1. α-cristobalite SiO2(101) with 4.9 single silanols per nm², band of the skeletal bend at N bonded to two C and Hf (mixed with the rock of CH3 bonded to C; the highest in wavenumber of 3 such; one mode per cell) at the reacting site after the step O-H* + Hf(NEt2)4 → O-Hf(NEt2)3* + HNEt2, 1.6 nm² cell: r2SCAN+rVV10 (remark: the product may have lower forms) share of the named motion in the band 32 %